First-principles data

Pt2Al3 in P-3m1, neutral Al-on-Pt antisite, 30-atom cell by DFT (r2SCAN) -> density of states within about 0.4 eV of the Fermi level 0.176 states/eV per atom